First-principles data

[harmonic transition-state theory on rev-vdW-DF2] dissociation step *HCOOH → *HCO + *OH on O/Mo(110) with 6.2 O atoms per nm² already on the surface, 1.12 nm² cell (remark: this method missed its lab check on clean surfaces' barriers; the layer rearranges into a higher form than its reference, and a lower one may exist; any barrier to entering the layer is left out): log10 of the unblocked reaction probability per gas-surface encounter at 300 °C (no blocking by the layer) = 0.0
[harmonic transition-state theory on rev-vdW-DF2] the reaction Ni(iPr-amd)2* → Ni(iPr-amd)* + iPr-amd* on Al/Ni-terminated NiAl(110) precovered with 2.4 CH3 per nm², 1.64 nm² cell, iPr-amd: N,N'-diisopropylacetamidinate (remark: this method missed its lab check on clean surfaces' barriers; any barrier to entering the layer is left out; only an estimate, as no saddle converged; may be too fast, as any rise to the separated fragments isn't counted): log10 of the unblocked reaction probability per gas-surface encounter at 300 °C (no blocking by the layer) = 0.0
[harmonic transition-state theory on rev-vdW-DF2] the reaction Si2Cl6* → SiCl2SiCl3* + Cl* on Si-terminated Mo3Si(110) precovered with 3.0 CO per nm², 1.35 nm² cell (remark: this method missed its lab check on clean surfaces' barriers; any barrier to entering the layer is left out; DFT didn't follow the whole path; may be too fast, as any rise to the separated fragments isn't counted): log10 of the unblocked reaction probability per gas-surface encounter at 300 °C (no blocking by the layer) = -0.4
[harmonic transition-state theory on RPBE//rev-vdW-DF2] dissociation step *RhCl(CO)₂ → *RhCl(CO) + *CO on H/Rh(211) with 11.2 H atoms per nm² already on the surface, 1.07 nm² cell (remark: the barrier may be too high, as the path starts above the reactants' lowest state; any barrier to entering the layer is left out; may be too fast, as any rise to the separated fragments isn't counted): log10 of the unblocked reaction probability per gas-surface encounter at 300 °C (no blocking by the layer) = 0.0